Calculated properties

## the reaction MoO2I2* → MoO2I* + I* on Mo(321) precovered with 5.4 Si per nm², 1.11 nm² cell
rev-vdW-DF2 results
remark: this method missed its lab check on clean surfaces' barriers
transition-state level on the energy profile, with the gas-phase reactant as zero: -4.22 eV
ΔE$_{TS}$ relative to the clean surface (gas-phase reference for both): 2.66 eV